Computed values

cubic ordered Ge0.125Si0.875 (P-43m, no. 215); HSE; volume: 20.4 Å³/atom
CoNi (P-6m2); r²SCAN; volume: 10.6 Å³/atom
monoclinic In5Te4Se4 (P2/m, no. 10); r2SCAN+rVV10; volume: 31.1 Å³/atom
rhombohedral ThZrAs2 (R-3m, no. 166); r²SCAN; volume: 23.6 Å³/atom
Ti8Ta4PtAu11C8 (R-3m); r²SCAN; volume: 14.2 Å³/atom
orthorhombic Cs2SiSb2 (Ibam, no. 72); r2SCAN+rVV10; volume: 42.2 Å³/atom
tetragonal GeNb4S4 (I4/mcm, no. 140); r²SCAN; volume: 28.4 Å³/atom
Mn5Ga2Si (I4/mmm); r²SCAN; volume: 12.8 Å³/atom
triclinic Ti4V4Re2O25 (P-1, no. 2); r2SCAN+rVV10; volume: 15.2 Å³/atom
cubic Ta3Co2OsN (Fd-3m, no. 227), nonmagnetic calculation; r²SCAN; volume: 13.0 Å³/atom
Ag3Zn (P-6m2); r²SCAN; volume: 16.6 Å³/atom
TmTaO4 (P2/c); r²SCAN; volume: 11.8 Å³/atom